DFT results

| formula | case | functional | remark | log10 of the reaction probability per collision from the gas (300 °C, if the layer doesn't block it) |
|---|---|---|---|---|
| the reaction HCOOH* → HCOO* + H* on Mo(110) precovered with 2.3 (EtCp) per nm² | 1.75 nm² cell | harmonic transition-state theory on RPBE//rev-vdW-DF2 | any barrier to entering the layer is left out | -3.9 |
| the reaction HCOOH* → COOH* + H* on Ru(0001) precovered with 1.3 dmbd per nm² | 1.59 nm² cell, dmbd: 2,3-dimethylbutadiene | harmonic transition-state theory on r2SCAN+rVV10//rev-vdW-DF2 | the same calculation in rev-vdW-DF2 missed its lab check on clean surfaces' barriers; any barrier to entering the layer is left out | 0.0 |
| the reaction Rh(cod)(Cp)* → Rh(cyclo[CCHCHCHCH])(cod)* + H* on Rh(211) precovered with 7.9 O per nm² | 1.78 nm² cell, cod: 1,5-cyclooctadiene | harmonic transition-state theory on rev-vdW-DF2 | this method missed its lab check on clean surfaces' barriers; the surface itself rearranges; the layer rearranges into a higher form than its reference, and a lower one may exist; may be too fast, as any rise to the separated fragments isn't counted | -4.9 |